The (111) surface of lanthanum antimonide La3Sb (Pm-3m) (8.5 Å film) was studied in HSE06 hybrid DFT, where its work function equals 2.8 eV. A (110) film of Co5Pt4 intermetallic (about 11 Å thick ({100} on the underlying cubic axes)) was studied in r2SCAN meta-GGA, where its work function equals 5.0 eV. the MoCrCN(11-20) surface (P3m1) (5.6 Å film) was studied in DFT-LDA, where its work function equals 4.6 eV. Within WC, the (100) surface of TaNb2Ge2 (P4/mbm) (3.4 Å film) is found to have a work function of 4.2 eV. A (001) film of Sr3AgIn intermetallic (about 11 Å thick ({110} on the underlying tetragonal axes), with Sn for the outermost In) was studied in vdW-DF-C09, where its work function equals 2.1 eV. A sheet of KOsOBr4 was studied in r2SCAN meta-GGA, where its work function equals 6.6 eV. The (010) surface of La3RuSn intermetallic (P21/m) (3.6 Å film) was studied in HISS, where its work function equals 2.2 eV. A (100) film of Pd8Ag intermetallic (about 8 Å thick ({110} on the underlying cubic axes), with Au for the outermost Pd) was studied in r2SCAN meta-GGA, where its work function equals 5.1 eV.